Simulation summary

Compound	Symmetry	Functional	Volume [Å³/atom]
HfO$_4$Sn	#12	DFT (r2SCAN)	14